First-principles data

Cu3GaTi2 (#166), on the lattice of Sc2Cu3Ga by PBEsol+DMFT -> largest screened d-shell local moment in the paramagnetic phase 0.885 μ_B, largest equal-time local magnetic moment of any d shell 1.824 μ_B, mass enhancement m*/m 1.750
FeIr4 (I4/m) by PBEsol+DMFT (remark: not the ground state) -> largest screened d-shell local moment in the paramagnetic phase 1.666 μ_B, largest equal-time local magnetic moment of any d shell 2.352 μ_B, mass enhancement m*/m 2.153